When Ni₂SrP₂ (space group I4/mmm) is calculated with SevenNet-0 (machine-learned potential), the bulk modulus B0 is 68 GPa.
When BaTeF₆ (space group Fm-3m) is calculated with GGA-PBEsol, the bulk modulus B0 is 42 GPa.
We ran rev-vdW-DF2 on In2S2Se (space group Immm) and found that its bulk modulus B0 is 44 GPa.
We ran GGA-PBEsol on Li₅YF₈ (space group I-4m2) and found that its bulk modulus B0 is 76 GPa.
When Al₄Ag₃CuTa₄ (space group P2/m) is calculated with MACE-MPA-0 (machine-learned potential), the bulk modulus B0 is 163 GPa.
When In₃Rh₂ (space group P-3m1) is calculated with HSE06, the bulk modulus B0 is 129 GPa.
When TiLiNO (space group P-6m2) is calculated with LDA, the bulk modulus B0 is 197 GPa.
When Al₂In₂CaBaTe₈ (space group P422) is calculated with GGA-PBEsol, the bulk modulus B0 is 25 GPa.
When TlNiRhCd (space group F-43m) is calculated with MACE-MPA-0 (machine-learned potential), the bulk modulus B0 is 120 GPa.
When MgB (space group R-3m) is calculated with PET-OMAD-S (machine-learned potential), the bulk modulus B0 is 98 GPa.
When Be3CdSe2Te2 (space group Fmm2) is calculated with SG4, the bulk modulus B0 is 62 GPa.
We ran PBEsol+D4 on Al₂NP (space group P-4m2) and found that its bulk modulus B0 is 131 GPa.
When NiCu3Ag2 (space group P-3m1) is calculated with EAM (force field), the bulk modulus B0 is 115 GPa.
When NaYOS (space group R-3m) is calculated with GGA-PBEsol, the bulk modulus B0 is 64 GPa.
When CuCNSe (space group P6₃mc) is calculated with GGA-PBEsol, the bulk modulus B0 is 48 GPa.
When RhTiSc (space group P-62m) is calculated with GGA-PBEsol, the bulk modulus B0 is 128 GPa.
We ran GGA-PBEsol on PbSrTeO₆ (space group P312) and found that its bulk modulus B0 is 86 GPa.
When Hg₃Cd₃Se₂Te₃S (space group Cm) is calculated with Stillinger-Weber (force field), the bulk modulus B0 is 48 GPa.
When PbAgCl₃ (space group Pm) is calculated with GGA-PBEsol, the bulk modulus B0 is 18 GPa.
When AlAuZr₄N₂ (space group P-6m2) is calculated with MACE-MPA-0 (machine-learned potential), the bulk modulus B0 is 139 GPa.
We ran GGA-PBEsol on AlIn₄PAs₄ (space group I-4m2) and found that its bulk modulus B0 is 60 GPa.
We ran PET-OMat-S (machine-learned potential) on BaSrSi (space group P4₂/mmc) and found that its bulk modulus B0 is 24 GPa.
We ran optPBE-vdW on TiZrHfMg₃N₆ (space group C2) and found that its bulk modulus B0 is 188 GPa.
We ran PET-MAD-S 1.6 (machine-learned potential) on K₂SrSiS₃Se (space group P1) and found that its bulk modulus B0 is 26 GPa.